DFT results

Within r2SCAN+rVV10, the etch step (*O)3Si(OH) + HF(g) + H2O(g) → (*O)3SiF + H2O(g) + H2O(g) (HF replacing OH, with H2O as the proton's relay) on SiO$_{2}$(101) (α-cristobalite) with a surface hydroxyl density of 4.9 nm⁻² in the form of single silanols (periodic surface cell, 1.63 nm² in area) is found to have a difference in zero-point energy between the transition state and the adsorbed state (TS minus adsorbed) of 0.03 eV, a ΔZPE‡ (separated reactants → TS) of 0.22 eV, a ΔZPE for co-adsorbing both reactant molecules prior to reaction of 0.19 eV and a zero-point energy correction to the reaction energy, from separated reactants to separated products of 0.01 eV.